{"compound": "KAgB2Br8", "space_group": "R-3", "method": "r2SCAN+rVV10", "average Bader volume per K atom [Å^3]": 22.6, "average Bader volume per Ag atom [Å^3]": 20.5, "average Bader volume per B atom [Å^3]": 4.5, "average Bader volume per Br atom [Å^3]": 33.4}
{"compound": "SrCoI4", "space_group": "I41/amd", "method": "r2SCAN+U+rVV10", "average Bader volume per Sr atom [Å^3]": 20.5, "average Bader volume per Co atom [Å^3]": 15.5, "average Bader volume per I atom [Å^3]": 52.4}
{"compound": "Ra2Cu2VF12", "space_group": "P-1", "method": "r2SCAN+U", "average Bader volume per Ra atom [Å^3]": 27.0, "average Bader volume per Cu atom [Å^3]": 8.8, "average Bader volume per V atom [Å^3]": 6.4, "average Bader volume per F atom [Å^3]": 13.5}
{"compound": "KCe2NbO6", "space_group": "C2/m", "method": "r2SCAN+U", "average Bader volume per K atom [Å^3]": 17.9, "average Bader volume per Ce atom [Å^3]": 17.9, "average Bader volume per Nb atom [Å^3]": 10.4, "average Bader volume per O atom [Å^3]": 15.0}
{"compound": "Y2Pt3AgSi4", "space_group": "P-4m2", "method": "r²SCAN", "average Bader volume per Y atom [Å^3]": 15.1, "average Bader volume per Pt atom [Å^3]": 25.0, "average Bader volume per Ag atom [Å^3]": 18.1, "average Bader volume per Si atom [Å^3]": 12.8}
{"compound": "Cd(CH4N2S)2(SCN)2·2H2O", "space_group": "P-1", "method": "r2SCAN+rVV10", "average Bader volume per Cd atom [Å^3]": 16.1, "average Bader volume per C atom [Å^3]": 8.3, "average Bader volume per O atom [Å^3]": 19.4, "average Bader volume per N atom [Å^3]": 17.0, "average Bader volume per H atom [Å^3]": 2.7, "average Bader volume per S atom [Å^3]": 28.4}
{"compound": "ordered Ba0.25Sr0.375Ca0.375", "space_group": "R32", "method": "r²SCAN", "average Bader volume per Ba atom [Å^3]": 48.5, "average Bader volume per Sr atom [Å^3]": 42.7, "average Bader volume per Ca atom [Å^3]": 73.2}
{"compound": "SrTeS3", "space_group": "P212121", "method": "r2SCAN+rVV10", "average Bader volume per Sr atom [Å^3]": 19.0, "average Bader volume per Te atom [Å^3]": 21.8, "average Bader volume per S atom [Å^3]": 28.1}
{"compound": "La5Al2As", "space_group": "I4/mcm", "method": "r²SCAN", "average Bader volume per La atom [Å^3]": 27.5, "average Bader volume per Al atom [Å^3]": 32.0, "average Bader volume per As atom [Å^3]": 34.7}
{"compound": "La3Mg3IrIn2", "space_group": "P-62m", "method": "r²SCAN", "average Bader volume per La atom [Å^3]": 26.3, "average Bader volume per Mg atom [Å^3]": 9.4, "average Bader volume per Ir atom [Å^3]": 46.2, "average Bader volume per In atom [Å^3]": 44.6}
{"compound": "Nb2Mn21B6", "space_group": "Fm-3m", "method": "r²SCAN", "average Bader volume per Nb atom [Å^3]": 14.7, "average Bader volume per Mn atom [Å^3]": 11.4, "average Bader volume per B atom [Å^3]": 9.8}
{"compound": "NbCuAuZn", "space_group": "P4mm", "method": "r²SCAN", "average Bader volume per Nb atom [Å^3]": 14.9, "average Bader volume per Cu atom [Å^3]": 13.6, "average Bader volume per Au atom [Å^3]": 19.6, "average Bader volume per Zn atom [Å^3]": 12.0}